DFT results

Compound; Space group; Case; Method; Remark; Result
Ta2AlC; P63/mmc; Zn on Al's site; optB86b-vdW on r2SCAN geometries; not checked against measurements; defect formation energy of dissolved Zn, chemical potentials fixed by bulk Zn and bulk Al 0.48 eV
am-Ta2O5 with a surface OH concentration of 4.7 per nm²; -; "N atom (in C6H19N3OTa; bonded to 2 C and Ta; one of 3 alike) of the adsorbed product of the step O-Ta(NMe2)4* + H2O → O-Ta(NMe2)3(OH)* + HNMe2 (earlier: Ta(NMe2)5 binds at O-H and loses NMe2 as HNMe2), θ = 0.79 nm⁻²"; r2SCAN+rVV10; "one small patch, and a learned potential made the glass; the surface is metastable, as it has a lower form; the product may have lower forms"; "r(N-C) 1.45 Å; r(N-Ta) 1.99 Å; height above the topmost non-hydrogen atom of the adsorbate-free surface 2.0 Å"